Calculated properties

Calculations on charge-compensated Sc-doped tetragonal ZrO2 (P42/nmc) with Sc on 6.25% of cation sites and vacancies on 1.56% of O sites (-1% biaxial strain relative to the polar phase's (001) plane, lowest-energy orientation for this phase, one Zr30Sc2O63 SQS cell) with r2SCAN+rVV10 yield a Z*(Sc), mean of 3.98 e, a Z*(Zr), mean of 5.42 e and a Z*(O), mean of -2.71 e.
Calculations on Sc-doped m-HfO2 (P21/c), 12.5 cat% Sc, with 3.12% compensating O vacancies (cell and ions relaxed to zero stress, single Hf28Sc4O62 SQS cell) with r2SCAN+rVV10 yield a Z*(Sc), mean of 3.86 e, a Z*(Hf), mean of 5.07 e and a Z*(O), mean of -2.54 e.
Calculations on charge-compensated Sc-doped tetragonal HfO2 (P42/nmc) with Sc on 12.5% of cation sites and vacancies on 3.12% of O sites (+2% biaxial strain relative to the polar phase's (001) plane, lowest-energy orientation for this phase, one Hf28Sc4O62 SQS cell) with r2SCAN+rVV10 (remark: the tetragonal cell is distorted, and is tetragonal only on average) yield a Z*(Sc), mean of 3.84 e, a Z*(Hf), mean of 5.09 e and a Z*(O), mean of -2.55 e.